diamond cubic Si (Fd-3m), Nb on Si's site, charge 0, spin 1/2, about D2d symmetry, nucleus: Si with 4 Si at 2.35 to 2.36 Å, 7.7 Å from the atom with the most spin, mean of 8 alike
functional: HSE06
local spin population from Voronoi analysis: 0.000 electrons

HfO2 (Pca21), C on O's site, charge -1, spin 1/2, on the O site with 4 Hf at a mean 2.18 Å, about C1 symmetry, nucleus: Hf with 6 O at 2.09 to 2.31 Å and 1 C at 2.21 Å, 2.21 Å from the atom with the most spin
functional: r2SCAN on HSE06 geometries
remark: the electron may be partly the host's own
local spin population from Voronoi analysis: 0.040 electrons

4H-SiC (P63mc), interstitial C next to interstitial O, 4H polytype, charge -1, spin 1/2, about Cs symmetry, nucleus: Si with 4 C at 1.76 to 1.89 Å, 1.76 Å from the atom with the most spin
functional: HSE06
local spin population from Voronoi analysis: 0.012 electrons
s-projected spin magnetization within the atom's PAW sphere: -0.003 electrons
PAW-sphere p spin population of the atom: -0.009 electrons
atomic d spin population ρ<sub>d</sub> (PAW sphere): 0.013 electrons